[PET-OMAD-S (machine-learned potential)] ordered Sn0.2Si0.8C (space group P3m1): volume = 11.4 Å³ per atom
[GGA-PBEsol] ordered Cs2Hf0.5Ti0.5Cl6 (space group R-3m): lowest optical phonon at the zone centre (negative if imaginary) = 32.14 cm⁻¹
[rigid-ion Morse (force field)] ordered Ge0.25Si0.75O2 (space group C2/m), biaxial ε∥ = -1%, (100) plane: energy relative to the unstrained cell = 3.283 meV/atom, mean in-plane stress, positive in tension = -6.166 GPa
[MACE-MPA-0 (machine-learned potential)] BiPbO2 (space group P63/mmc): lowest optical phonon at the zone centre (negative if imaginary) = 19.97 cm⁻¹
[PET-MAD-S 1.6 (machine-learned potential)] ordered Hf0.6Zr0.4N (space group C2/m), -1% uniaxial deformation along [100]: energy relative to the unstrained cell = 0.962 meV/atom, uniaxial stress, positive in tension = -2.592 GPa
[CHGNet 0.3.0 (machine-learned potential)] Al2MoO6 (space group P4_2/mnm): shear modulus (Hill average) = 86.99 GPa, Young's modulus (Hill average) = 224.7 GPa, elastic constant C11 = 231.6 GPa, elastic constant C12 = 142.4 GPa, elastic constant C13 = 132.1 GPa, elastic constant C33 = 367.6 GPa
[GGA-PBE] Cs2PdC2 (space group P-3m1): bulk modulus = 28 GPa
[MACE-MPA-0 (machine-learned potential)] AlAs4B3 (space group P-43m), biaxial ε∥ = -3%, (001) plane: volume = 15.5 Å³ per atom
[GGA-PBEsol] F12HfMoZr2 (space group R-3m): density of states within about 0.4 eV of the Fermi level = 0.602 states/eV per atom
[GGA-PBE] CsSrCl3 (cesium strontium chloride) (space group P1): density = 2.893 g/cm³, mean distance to the nearest neighbour = 3.077 Å, lattice constant a = 5.724 Å, lattice constant b = 5.724 Å, lattice constant c = 5.725 Å, mean distance from the Cl site to its 2 nearest neighbours = 2.862 Å
[GGA-PBE] rammelsbergite (nickel diarsenide) (space group Pnnm): density of states within about 0.2 eV of the Fermi level = 0.426 states/eV per atom
[LDA] LiScF4 (lithium scandium tetrafluoride) (space group R-3m) (remark: doubtful): hole mass (harmonic mean over directions) = 2.481 m_e
[AM05] SnMoS4 (space group P3m1), at 8 GPa: density of states within about 0.2 eV of the Fermi level = 0.180 states/eV per atom
[MACE-MPA-0 (machine-learned potential)] AlCrN2Ti4 (space group P-6m2): elastic constant C44 = 90.04 GPa, Poisson's ratio (Hill average) = 0.250, longitudinal speed of sound in a polycrystal = 7.575 km/s, transverse speed of sound in a polycrystal = 4.375 km/s, elastic Debye temperature = 617.4 K
[GGA-PBEsol] N6Nb4VZr (space group P3m1), at 4 GPa: lattice constant a = 3.075 Å, lattice constant c = 14.98 Å, density = 8.088 g/cm³, mean distance to the nearest neighbour = 2.155 Å, shortest distance from Nb to its first shell of neighbours = 2.172 Å, longest distance from Nb to its first shell of neighbours = 2.191 Å
[GGA-PBE] WHfS3Se (space group P3m1): density of states within about 0.2 eV of the Fermi level = 0.256 states/eV per atom
[GGA-PBEsol] K3Na3Li6As4 (space group Cm): volume = 25.9 Å³ per atom
[LDA] ordered In0.4Ga0.6P (space group R3m) (remark: doubtful: it includes the strain energy of another functional's geometry): energy of formation = -0.29 eV per atom
[GGA-PBEsol] HfGe2SiO8 (space group Cmm2): mean electron mass = 0.34 electron masses
[GGA-PBE] Co8IrRh (space group P3m1), biaxial ε∥ = -0.75%, (0001) plane: lattice constant a = 2.568 Å, lattice constant c = 20.45 Å, density = 10.90 g/cm³, mean distance to the nearest neighbour = 2.495 Å, shortest distance from Ir to its first shell of neighbours = 2.568 Å, longest distance from Ir to its first shell of neighbours = 2.625 Å
[HSE] ThTi2O6 (thorium titanate) (space group C2/c), +1% uniaxial deformation along [010]: calculated band gap = 4.91 eV
[r²SCAN] 4H-carborundum: calculated band gap = 2.59 eV [observed: band gap 3.26 eV (4H, below 5 K)]
[SevenNet-0 (machine-learned potential)] BaFNZn (space group P4/nmm): bulk modulus = 63 GPa
[GGA-PBE] ordered Sc0.6In0.2Al0.2N (space group C2/c): energy relative to the Imm2 order = -15.80 meV/atom